Benchmark for chalcopyrite ZnSnAs2

Static dielectric constant: calculated: HSE06+D3 13.5; r²SCAN+rVV10 15.7; DFT-r2SCAN 15.7 | experiment: 15.6 (300 K)
Debye temperature: calculated: DFT-HSE06 287 K; DFT-PBE 265 K; PBE+D3 268 K; DFT-PBEsol 272.5 K; DFT-r2SCAN 285 K; optB88-vdW 264 K; DFT (LDA) 274.4 K; PBE0 289 K; r²SCAN+rVV10 284 K; r²SCAN+D4 286 K; HSE06+D3 291 K; BLYP 258 K; AM05 274 K; B3LYP 282 K | experiment: 266.4 K (calorimetric, extrapolated to 0 K, heat capacity)
Young's modulus: calculated: optB88-vdW 76.3 GPa; r²SCAN0 97.2 GPa; MS2 85.1 GPa; DFT-HSE06 89.2 GPa; DFT-PBE 76.9 GPa; revPBE+D3 80.9 GPa; DFT-PBEsol 81.67 GPa; revPBE 74.1 GPa; PBE0 90.7 GPa; BLYP 70.1 GPa; SevenNet-l3i5 (machine-learned potential) 47.99 GPa; DFT-r2SCAN 90 GPa; optB86b-vdW 78.5 GPa; DFT (LDA) 83.24 GPa | experiment: 98 GPa; 97.7 GPa